DFT results

Q: What does LDA give for a thin (001)-oriented layer of MoNi2 (approximately 11 Å thick)?
A: The vacuum work function is 4.20 eV.

Task: estimate the N12 result for a (1 0 1) slab of tetragonal Rh5Zn4Si (P4/mmm) (8.7 Å thick layer).
Answer: vacuum work function 3.87 eV